Within r²SCAN+rVV10, Cmcm HfSi2(010) covered by I4/mmm MoSi2(001) is found to have a work of separation of 3.01 J/m2 and a V_CPD of 0.14 eV. Within r²SCAN+rVV10, P6/mmm VB2(10-12) covered by I41md TaP(001) (remark: the work of separation and contact potential missed their lab checks) is found to have a work of separation of 2.85 J/m2. P-62m TaN(11-20) covered by Fm-3m NbN(100) was studied in r²SCAN+rVV10, where its work of separation equals 2.00 J/m2 and its V_CPD equals -2.01 eV. R-3c Ga2O3(0001) on R-3c AlF3(10-11) was studied in r²SCAN+rVV10, where its work of separation equals 1.22 J/m2. F-43m AlAs(110) covered by P-43m Cu3TaS4(110) was studied in r²SCAN+rVV10, where its work of separation equals 0.72 J/m2 and its dipole potential step across the interface equals 1.45 eV. Within r²SCAN+rVV10, Pna21 MgSiN2(010) covered by Cmcm ZrSi2(010) (remark: this method failed a lab check: work of separation) is found to have a work of separation of 2.52 J/m2. Within r²SCAN+rVV10, I4mm BaSrTi2O6(110) [perovskite (100)] on P-4m2 AlGaAs2(001) [zincblende (100)] is found to have a work of separation of 1.78 J/m2 and a dipole potential step across the interface of -0.52 eV. I41md NbAs(001) covered by I4/m Ta4N5(001) was studied in r²SCAN+rVV10 (remark: the work of separation and contact potential missed their lab checks), where its work of separation equals 1.51 J/m2 and its V_CPD equals -1.59 eV. Within r²SCAN+rVV10, Pbcn CaB2O4(101) covered by Pbcn FeAl3Si2(001) (remark: this method failed a lab check: work of separation) is found to have a work of separation of 0.99 J/m2. Within r²SCAN+rVV10, P63/mcm Y5Si3(10-10) on I41md NbP(001) (remark: the work of separation and contact potential missed their lab checks) is found to have a work of separation of 2.44 J/m2 and a V_CPD of -1.52 eV. Within r²SCAN+rVV10, P-1 HfZrO4(101) [baddeleyite (-101)] covered by P-62m Pd2Si(10-10) (remark: this method failed a lab check: work of separation) is found to have a work of separation of 1.40 J/m2. Within r²SCAN+rVV10, P3121 GeO2(10-10) covered by I-42m Cu2CdSnTe4(101) is found to have a work of separation of 0.48 J/m2, a minimum atom–atom distance between film and substrate of 2.00 Å and a dipole potential step across the interface of 0.20 eV. Within r²SCAN+rVV10, I-4 Cu2ZnSnS4(001) covered by Fm-3m CaO(100) is found to have a work of separation of 0.88 J/m2, a minimum atom–atom distance between film and substrate of 1.93 Å and a dipole potential step across the interface of -2.17 eV. Mg(0001) on top of HfC(110) was studied in r²SCAN+rVV10, where its work of separation equals 2.83 J/m2, its work of adhesion Wad (at most 2γ_metal) equals 1.33 J/m2 and its wetting angle equals 0 degrees. Within r²SCAN+rVV10, P-4m2 InGaSb2(001) [zincblende (100)] on F-43m GaSb(100), fit 2 is found to have a work of separation of 1.71 J/m2. Within r²SCAN+rVV10, Pn-3m Cu2O(110) covered by F-43m TaRuSb(110) is found to have a work of separation of 2.28 J/m2 and a dipole potential step across the interface of 0.63 eV. Within r²SCAN+rVV10, Bi(0001) on ReO3(110) (rhenium trioxide structure) is found to have a work of separation of 0.35 J/m2, a work of adhesion Wad (at most 2γ_metal) of 0.35 J/m2, a wetting angle of 82 degrees and an equilibrium interfacial distance d0 of 2.43 Å. Ia-3 Sc2O3(100) covered by P3221 SiO2(01-11) was studied in r²SCAN+rVV10, where its work of separation equals 1.82 J/m2 and its dipole potential step across the interface equals 1.24 eV. Within r²SCAN+rVV10, Pm-3m NbO(110) on P21/m NbSe3(001) is found to have a work of separation of 1.47 J/m2, a minimum atom–atom distance between film and substrate of 2.53 Å and a V_CPD of -2.86 eV. Cm B4C(010) covered by P63/mmc Ti2GaN(10-11) was studied in r²SCAN+rVV10 (remark: this method failed a lab check: work of separation), where its work of separation equals 3.05 J/m2. I41md NbP(001) on Pm-3m LaZn(100) was studied in r²SCAN+rVV10 (remark: the work of separation and contact potential missed their lab checks), where its work of separation equals 2.33 J/m2 and its V_CPD equals 0.57 eV. I-42d SiO2(100) covered by Pm-3m MgAg(100) was studied in r²SCAN+rVV10 (remark: this method failed a lab check: work of separation), where its work of separation equals 1.30 J/m2. P43212 Y2Ge2O7(001) covered by I4/mmm Ba2ZrO4(001) was studied in r²SCAN+rVV10, where its work of separation equals 1.16 J/m2, its minimum atom–atom distance between film and substrate equals 1.74 Å and its dipole potential step across the interface equals -3.12 eV. Fd-3m TiW(100) [bcc (100)] on Pnma Sr3GeO(010) was studied in r²SCAN+rVV10 (remark: this method failed a lab check: work of separation), where its work of separation equals 1.23 J/m2. F-43m GaSb(100) covered by F-43m AlSb(100), fit 2 was studied in r²SCAN+rVV10, where its work of separation equals 1.89 J/m2 and its potential energy step across the interfacial dipole layer equals 0.06 eV. Fd-3m C(110) on C2/c SnNb2O6(100) was studied in r²SCAN+rVV10, where its work of separation equals 0.52 J/m2 and its dipole potential step across the interface equals 0.75 eV. F-43m TiNiSn(110) covered by I-42d SiO2(100) was studied in r²SCAN+rVV10, where its work of separation equals 1.41 J/m2 and its dipole potential step across the interface equals 0.63 eV. Within r²SCAN+rVV10, Pm-3m ZrRu(110) on I4mm Pb2ZrTiO6(100) [perovskite (110)] (remark: this method failed a lab check: work of separation) is found to have a work of separation of 2.81 J/m2. Ia-3d Y3Al5O12(110) on F-43m CdSe(110) was studied in r²SCAN+rVV10, where its work of separation equals 0.80 J/m2 and its dipole potential step across the interface equals -0.47 eV. TiAl(101) on top of α-silicon nitride-type Si3N4(10−10) was studied in r²SCAN+rVV10 (remark: this method failed its lab check), where its work of separation equals 2.36 J/m2, its work of adhesion Wad (at most 2γ_metal) equals 2.36 J/m2 and its wetting angle equals 81 degrees. Cmcm CaPtO3(010) covered by I-42d SiO2(100) was studied in r²SCAN+rVV10, where its work of separation equals 1.71 J/m2 and its dipole potential step across the interface equals -0.06 eV. Within r²SCAN+rVV10, R3c BiFeO3(11-20) covered by Im-3m Fe(110) (remark: this method failed a lab check: work of separation) is found to have a work of separation of 2.48 J/m2.